DFT results

Compound & Space group & Functional & Formation energy [eV/atom] \\
\hline
Au2CdSnS4 & I-42m & DFT (LDA) & -0.28 \\